First-principles data

compound  symmetry  case  method  remark  result
NbMo2RuN4  P3m1, #156  -  PBEsol  -  density of states within about 0.4 eV of the Fermi energy 0.520 states/eV per atom
Sc6As2SeS3  C2  -  PBEsol  -  density of states within about 0.4 eV of the Fermi energy 0.430 states/eV per atom; Voigt–Reuss–Hill shear modulus 59.00 GPa; E_Hill 147.7 GPa; largest normal-mode wavenumber at the simulation cell's Brillouin-zone center 328.4 cm-1; Sc3AsSe2–Sc3AsS2 mixing energy (Immm endmembers as reference) 1.217 meV atom⁻¹; Poisson's ratio (Voigt–Reuss–Hill average) 0.251
Ca4GaP  P4/mmm, #123  neutral P interstitial, calculated in a cell of 24 atoms  r2SCAN  -  density of states within about 0.4 eV of the Fermi energy 0.364 states/eV per atom
ZrWCoSi2  I-4m2, #119  -  optB88-vdW  -  density of states within about 0.4 eV of the Fermi energy 0.888 states/eV per atom; spin polarization near the Fermi level -19.31 %; maximum site-projected spin moment 0.889 Bohr magnetons
ScPtPdIn  F-43m, #216  -  v2-sregTM  -  density of states within about 0.4 eV of the Fermi energy 0.491 states/eV per atom
ordered Sn0.5Ge0.25Si0.25  Cm, #8  neutral Ge antisite on the Si site (site 1 of 3), calculated in a cell of 24 atoms  HSE06  doubtful: the average over energy may be far from the value at the Fermi level itself, and can even change the other way  density of states within about 0.4 eV of the Fermi energy 0.019 states/eV per atom
Ca2AgGa6Sn  C222, #21  substitutional Ba on the Ca site, sublattice concentration 1/6  SOGGA11  -  density of states within about 0.4 eV of the Fermi energy 0.238 states/eV per atom
Mg2PdAu4Zn  P4/mmm, #123  substitutional Hg on the Au site, sublattice concentration 1/16  HSE06  -  density of states within about 0.4 eV of the Fermi energy 0.248 states/eV per atom